DFT results

rev-vdW-DF2 predicts that CO-precovered Ir(211) (7.7 CO per nm²) with adsorbed Ir(CH2CHCH2)3 (1.82 nm² cell) has a net Bader charge of the adsorbate of 0.26 e, a change in work function due to adsorption of -0.81 eV and a highest adsorbate normal-mode frequency (harmonic approximation) of 3136 cm-1. rev-vdW-DF2 predicts that PF3-precovered Rh(111) (3.0 PF3 per nm²) with adsorbed CH3O (1.01 nm² cell) has a net Bader charge of the adsorbate of -0.37 e, a change in work function due to adsorption of -0.39 eV and a highest adsorbate normal-mode frequency (harmonic approximation) of 3031 cm-1. rev-vdW-DF2 gives AlH3(N(CH3)3) adsorbed on Mo(110) precovered with 3.6 N(CH3)2 per nm² (1.12 nm² cell) (remark: the layer rearranges into a higher form than its reference, and a lower one may exist; it may split as it lands) a net Bader charge of the adsorbate of -0.08 e, a change in work function due to adsorption of -0.95 eV and a highest adsorbate normal-mode frequency (harmonic approximation) of 3052 cm-1. rev-vdW-DF2 predicts that CH2CHCH2-precovered Ru(0001) (2.9 CH2CHCH2 per nm²) with adsorbed NH2NH (1.02 nm² cell) has a net Bader charge of the adsorbate of -0.32 e, a change in work function due to adsorption of -0.40 eV and a highest adsorbate normal-mode frequency (harmonic approximation) of 3335 cm-1.